ordered Al2S0.5Se2.5 [C2/m] by r2SCAN-L (remark: doubtful: it includes the strain energy of another functional's geometry) -> E_form -0.83 eV per atom
Hf3Sn [Pm-3m] by RPA@r2SCAN -> E_form -0.27 eV per atom
Ru2Pt3Ag3 [Pmm2] by SevenNet-l3i5 (machine-learned potential) -> E_form 0.27 eV per atom
ordered Ta0.5Nb0.5Co2 [P-6m2] by MACE-MPA-0 (machine-learned potential) -> E_form -0.20 eV per atom
Mn9Cd3CN2 [P-3m1] by SevenNet-0 (machine-learned potential) -> E_form -0.08 eV per atom
HfIrSn [P-62m] by BLYP (remark: doubtful: it includes the strain energy of another functional's geometry) -> E_form -0.51 eV per atom
In3Al2As2Sb3 [R3m] by MACE-MPA-0 (machine-learned potential) -> E_form -0.18 eV per atom
K2LiBi [Cmcm] by optB86b-vdW -> E_form -0.47 eV per atom
AsSeCl [P2_1/m] by RPA@r2SCAN (remark: doubtful: it includes the strain energy of another functional's geometry) -> E_form -0.36 eV per atom
MgZr6Al [Cmmm], Cmmm atomic arrangement by DFT (r2SCAN) -> E_form -0.15 eV per atom
La2PdNiPb2 [P-6m2] by TM -> E_form -0.52 eV per atom
La2CoIn8 [P4/mmm] by SevenNet-l3i5 (machine-learned potential) -> E_form -0.38 eV per atom
ScIn3S6 [R32], R32-type order, 50% pairs of dissimilar atoms by vdW-DF-cx (remark: doubtful: it includes the strain energy of another functional's geometry) -> E_form -1.12 eV per atom
Ca2MgTe3 [Immm] by hybrid DFT (HSE06) (remark: doubtful: it includes the strain energy of another functional's geometry) -> E_form -1.52 eV per atom
ScInSe2O8 [P-3m1] by hybrid DFT (HSE06) (remark: doubtful: it includes the strain energy of another functional's geometry) -> E_form -1.35 eV per atom
Ca2MgO3 [P-3m1] by hybrid DFT (HSE06) -> E_form -2.89 eV per atom
Sc3Au2Zn2In2 [Cm] by vdW-DF3-opt2 -> E_form -0.54 eV per atom
C20H10F8O4 [P-1] by HSE06+D3(BJ) (remark: doubtful: it includes the strain energy of another functional's geometry) -> E_form -0.52 eV per atom
RhCo7 [Fm-3m] by WC -> E_form 0.05 eV per atom
NbW3S7Se [P3m1] by DFT (r2SCAN) (remark: doubtful: it includes the strain energy of another functional's geometry) -> E_form -0.96 eV per atom
Ag4Cl2IBr [I-4] by DFT (PBEsol) -> E_form -0.38 eV per atom
Hf3Nb4N7 [C2/m] by DFT (r2SCAN) -> E_form -1.52 eV per atom
KUCuSe3 [Cmcm] by DFT (LDA) -> E_form -0.96 eV per atom
TaIr5 [C2/m] by hybrid DFT (HSE06) -> E_form -0.45 eV per atom